Computed values

transition-state theory on r²SCAN+rVV10 predicts that a single Ag adatom at a close-packed step on the Al(100) surface (remark: this method missed its lab check on barriers) has a terrace hopping rate per path at 25 °C of 100 s⁻¹, a terrace hopping rate per path at 100 °C of 13000 s⁻¹, a terrace hopping rate per path at 250 °C of 3.2e+06 s⁻¹ and a terrace hopping rate per path at 400 °C of 6.7e+07 s⁻¹.